First-principles data

When CsCl-type cadmium(II) oxide is calculated with r2SCAN meta-GGA, the mean Bader charge (Cd) is 1.20 e and the mean Bader charge (O) is -1.20 e.
When CaCrO8P2Sr (#2) is calculated with r2SCAN+U, the mean Bader charge (Sr) is 1.71 e, the mean Bader charge (Ca) is 1.64 e, the mean Bader charge (Cr) is 1.47 e, the mean Bader charge (P) is 3.86 e and the mean Bader charge (O) is -1.57 e.
When CuLiS2SeZr (#63) is calculated with r2SCAN meta-GGA, the mean Bader charge (Li) is 0.92 e, the mean Bader charge (Cu) is 0.34 e, the mean Bader charge (Zr) is 2.11 e, the mean Bader charge (Se) is -1.04 e and the mean Bader charge (S) is -1.16 e.
When As2Pd7Se2 (#12) is calculated with r2SCAN meta-GGA, the mean Bader charge (Pd) is -0.02 e, the mean Bader charge (As) is 0.22 e and the mean Bader charge (Se) is -0.16 e.
When C20H6F12O12S4 (#2) is calculated with r2SCAN+rVV10, the mean Bader charge (C) is 0.49 e, the mean Bader charge (H) is 0.10 e, the mean Bader charge (O) is -1.29 e, the mean Bader charge (S) is 3.27 e and the mean Bader charge (F) is -0.66 e.
We ran r2SCAN meta-GGA on Ir2CuB2 (I4/mmm) and found that its mean Bader charge (Ir) is -0.53 e, its mean Bader charge (Cu) is 0.15 e and its mean Bader charge (B) is 0.46 e.
When Ir2MgTa2 (#127) is calculated with r2SCAN meta-GGA, the mean Bader charge (Mg) is 1.50 e, the mean Bader charge (Ta) is 1.26 e and the mean Bader charge (Ir) is -1.97 e.
We ran r2SCAN meta-GGA on SbTi6Zn (#187) and found that its mean Bader charge (Ti) is 0.53 e, its mean Bader charge (Zn) is -1.22 e and its mean Bader charge (Sb) is -1.98 e.
When metascolecite (CaAl2Si3O10·2H2O) is calculated with r2SCAN meta-GGA, the mean Bader charge (Ca) is 1.68 e, the mean Bader charge (Al) is 2.58 e, the mean Bader charge (H) is 0.63 e, the mean Bader charge (Si) is 3.34 e and the mean Bader charge (O) is -1.62 e.
When Rh2SbSnSr (#129) is calculated with r2SCAN meta-GGA, the mean Bader charge (Sr) is 1.41 e, the mean Bader charge (Rh) is -0.84 e, the mean Bader charge (Sn) is 0.27 e and the mean Bader charge (Sb) is 0.01 e.
When Al3Fe4W (#123) is calculated with r2SCAN meta-GGA, the mean Bader charge (W) is 0.14 e, the mean Bader charge (Fe) is -1.14 e and the mean Bader charge (Al) is 1.47 e.
When Ca2Pt5Si3 (#72) is calculated with r2SCAN meta-GGA, the mean Bader charge (Ca) is 1.46 e, the mean Bader charge (Pt) is -1.35 e and the mean Bader charge (Si) is 1.28 e.